Computed values

crystal & symmetry & theory & result & experiment \\
\hline
ZrRuZn11 & C2/m & r2SCAN & imaginary part of the interband dielectric function at 3 eV 18; imaginary part of the interband dielectric function at 5 eV 9.3 & - \\
Ag2Au3Ga2 & C2/m & r2SCAN & Drude plasma frequency 5.78 eV; square root of the mean-square Fermi velocity 9.39 ×10⁵ m/s; product of resistivity and mean free path 14.5 ×10⁻¹⁶ Ω m²; ħω_p,min 5.20 eV; ħω_p (max) 6.48 eV; ρ × λ (best axis) 12.1 ×10⁻¹⁶ Ω m² & - \\
TaMo3Ga2C2 & P3m1 & r2SCAN & reflectivity (450 nm) 48 %; reflectivity (550 nm) 44 %; reflectivity (633 nm) 54 %; reflectivity (650 nm) 55 % & - \\
CrRh2Al8 & Immm & r2SCAN & average Bader charge of Cr -0.94 e; average Bader charge of Rh -4.19 e; average Bader charge of Al 1.17 e & - \\
Sr2GeSe2S2 & P2_1/m & r2SCAN+rVV10 & incompressibility 39 GPa & - \\
Cs4SrF6 & R-3c & HSE06 & calculated minimum direct band gap 7.56 eV; calculated fundamental gap including spin–orbit effects 7.55 eV & - \\
Sc2NpO6 & P42/mnm & r2SCAN shifted to the HSE06 gap & index of refraction at 589 nm for light polarized perpendicular to the c-axis 2.16; refractive index nc at 589 nm 2.30 & - \\
LaEu3Si4 & Pmm2 & r2SCAN & average Bader charge of La 1.25 e; average Bader charge of Eu 1.16 e; average Bader charge of Si -1.18 e & - \\
Ca3SnI8 & R-3m & r2SCAN+rVV10 & hole effective mass in the ab plane 1.4 m0 & - \\
V5CrMn4 & P4/mmm & r2SCAN & lightness (L*) 75; redness (a*) 0.00; CIELAB yellow-blue coordinate b* -3; colour coordinate C* (CIELAB) 3 & - \\
La2Rh4InSb3 & P-4m2 & r2SCAN & C11 169 GPa; C12 76.0 GPa; C13 109 GPa; C33 173 GPa; C44 41.9 GPa; C66 30.4 GPa & - \\
ZrW2Fe9 & R-3m & r2SCAN & maximum ρλ over the transport axes 20.6 ×10⁻¹⁶ Ω m²; spin polarization of the current 19 % & - \\
ZrO2 (zirconia) & C2/m & r2SCAN shifted to the HSE06 gap & direct absorption onset at α = 1 μm⁻¹ 6.11 eV; calculated offset of the absorption onset above the band gap 0.44 eV; direct absorption onset at α = 10 μm⁻¹ 6.30 eV; α_dir(589 nm) 0.00 per μm; theoretical maximum power conversion efficiency of a 0.5 μm thick solar cell from direct absorption 0.0 % & - \\
Fe7Ge & I4/mmm & r2SCAN & volume 12.1 Å3/atom & - \\
Sc4In5Al2 & P2/m & r2SCAN & EFG tensor eigenvalue Vzz for Al -0.98 ×10²¹ V/m²; (Vxx − Vyy)/Vzz at the Al site 0.87; size of the Al NMR quadrupolar coupling CQ 3.49 MHz; highest-frequency Al NQR line 0.943 MHz & - \\
Sr2Cu3AuAs4 & P-4m2 & r2SCAN & absorptive part ε2 of the interband dielectric function averaged from 800 to 2500 nm 20 & - \\
AuGeBi & C2 & r2SCAN+rVV10 & reflectivity (450 nm) 63 %; reflectivity (550 nm) 64 %; reflectivity (633 nm) 63 %; reflectivity (650 nm) 64 % & - \\
Cs2ZrP2 & Ibam & HSE06 & calculated minimum direct band gap 1.30 eV; calculated fundamental gap including spin–orbit effects 1.30 eV & - \\
Ba2LaIrO6 & R-3 & r2SCAN & average Bader charge of Ba 1.58 e; average Bader charge of La 2.05 e; average Bader charge of Ir 2.06 e; average Bader charge of O -1.21 e & - \\
La2Ru2Si2C & C2/m & r2SCAN & average Bader charge of La 1.54 e; average Bader charge of Ru -0.74 e; average Bader charge of Si -0.24 e; average Bader charge of C -1.13 e & - \\
CsAgHfTe2Se & P21/m & r2SCAN+rVV10 & average Bader charge of Cs 0.78 e; average Bader charge of Ag 0.07 e; average Bader charge of Hf 1.97 e; average Bader charge of Te -0.83 e; average Bader charge of Se -1.16 e & - \\
KSrZnF6 & Imma & r2SCAN & calculated minimum direct band gap 0.68 eV & - \\
CdSnSBr2 & Cmcm & HSE06 & calculated minimum direct band gap 3.08 eV; calculated fundamental gap including spin–orbit effects 2.96 eV; calculated direct band gap with SOC 3.06 eV & CdSnSBr2 (orthorhombic): band gap 2.72 eV \\
MgCdTe2 & Pmc2_1 & HSE06 & calculated minimum direct band gap 2.42 eV; calculated fundamental gap including spin–orbit effects 2.13 eV; calculated direct band gap with SOC 2.13 eV & - \\
Ag5IO6 (silver orthoperiodate) & R-3c & r2SCAN shifted to the HSE06 gap & zero-frequency electronic refractive index 2.39; high-frequency relative permittivity 5.73; optical constant n at 589 nm 2.62; long-wavelength birefringence 0.030; birefringence (λ = 589 nm) 0.129; direct absorption onset at α = 1 μm⁻¹ 1.47 eV & - \\
RbZnP & P-6m2 & r2SCAN+rVV10 shifted to the HSE06 gap & index of refraction at 589 nm for light polarized perpendicular to the c-axis 3.20; refractive index nc at 589 nm 2.33 & - \\
Zr5Ti4Ir4 & I4/m & r2SCAN & Zr 4d PDOS at EF (states/eV/Zr atom) 0.74; Ti 3d PDOS at EF (states/eV/Ti atom) 0.74; Ir 5d PDOS at EF (states/eV/Ir atom) 0.25 & - \\
cadmium metagermanate perovskite & Pnma & r2SCAN & 4d-projected electron count per Cd site in the occupied bands 9.9; occupied Cd 4d band center relative to the valence band maximum -6.34 eV; 4s-projected electron count per Ge site in the occupied bands 0.6; occupied Ge 4s band center relative to the valence band maximum -8.10 eV; 4p-projected electron count per Ge site in the occupied bands 1.0; occupied Ge 4p band center relative to the valence band maximum -5.19 eV & - \\
La4YBi5 & I4/m & r2SCAN+rVV10 & reflectivity (450 nm) 40 %; reflectivity (550 nm) 39 %; reflectivity (633 nm) 38 %; reflectivity (650 nm) 38 % & - \\
chlorothionite K2Cu(SO4)Cl2 & - & r2SCAN & S–O nearest-neighbor distance 1.46 Å; Cu–O nearest-neighbor distance 2.01 Å; Cu–Cl nearest-neighbor distance 2.23 Å; K–O nearest-neighbor distance 2.72 Å & - \\
Rb8Au3OBr3 & R-3m & r2SCAN+rVV10 & volume 41.4 Å3/atom & - \\
CsAg2GaF6 & R-3 & r2SCAN + spin-orbit coupling & spin splitting ΔEVB 0.00 meV; linear spin-splitting coefficient for holes 0.00 eV Å; energy separation of the spin-split conduction bands 0.00 meV; conduction-band spin-splitting constant α 0.00 eV Å & - \\